{"formula": "Al3Cu2", "sg": "Fmmm, #69", "xc": "rev-vdW-DF2", "density of electronic states g(E) within roughly 0.4 eV on either side of the Fermi level [states/eV per atom]": 0.339}